Calculations on Ta2La2C3 [C2/m] with PET-OMat-S (machine-learned potential) yield a bulk elastic modulus of 120 GPa.

With HSE06 hybrid DFT, we obtain for Zn2BePbS4 [P3m1] a calculated energy band gap of 1.06 eV.

Calculations on MoAl6O12 [R-3] with r2SCAN meta-GGA yield a formation enthalpy of -2.96 eV/atom.

Calculations on Ga2Cu3Ag3 [Pmmm] with WC yield an electronic density of states near the Fermi level (within about 0.2 eV) of 0.303 states/eV per atom.

Calculations on MoPbSe4 [P-1] with PET-OMat-S (machine-learned potential) (remark: doubtful: it relaxed to a cell whose proportions differ from the given one's by over 8%) yield a cell volume per atom of 27.2 Å³ per atom.

With r2SCANh, we obtain for VYS4 [I4_1/a] a calculated energy band gap of 1.29 eV.

With MACE-MPA-0 (machine-learned potential), we obtain for SnCdBeGeP4 [I-4] a min. optical phonon freq. at Γ (imag. as negative) of 76.92 1/cm.

With DFT (PBEsol), we obtain for Pt3Ni3Cd2 [Pmmm] a cell volume per atom of 14.2 Å³ per atom.

With DFT (PBEsol), we obtain for Co4Ir3 [R3m] (ε_[1-100] = +2%, uniaxial) a magnetic moment of 0.96 μB/atom.

Calculations on PtMo3B4 [Pmmm] with rSCAN yield an electronic density of states near the Fermi level (within about 0.2 eV) of 0.463 states/eV per atom.

Calculations on Au2InSb [Pm] with DFT (PBEsol) yield a cell volume per atom of 21.4 Å³ per atom.

With HISS, we obtain for Zn3Dy3Si2Ge [P-62m] a magnetic moment of 1.77 μB/atom.

Calculations on Sc3FeS6 [R-3] (no spin) with DFT (PBEsol) yield an electronic density of states near the Fermi level (within about 0.4 eV) of 0.688 states/eV per atom and an energy difference E − E(FM start) of 171.1 meV per Fe atom.

With r2SCAN meta-GGA, we obtain for Ti2V2C3 [R3m] (+2% biaxial strain in the (0001) plane) an a-axis lattice constant of 3.070 angstrom, a lattice parameter c of 28.16 angstrom, a density of 5.064 g/cm³, a mean nearest-neighbor separation of 2.066 angstrom, a minimum first-shell coordination distance d_min of Ti of 2.076 angstrom and a d_max from Ti to its first coordination shell of 2.272 angstrom.

Calculations on BeGePSb [Cc] with DFT (PBEsol) yield a cell volume per atom of 20.7 Å³ per atom.

With r2SCAN meta-GGA, we obtain for Ba6Re2N6O [R-3] (-0.8% biaxial strain in the (0001) plane) (remark: doubtful: the run may have ended in a false, metastable or unconverged electronic or spin state) an electronic density of states near the Fermi level (within about 0.4 eV) of 0.532 states/eV per atom and a largest local spin magnetic moment μ_spin of 0.000 μ_B.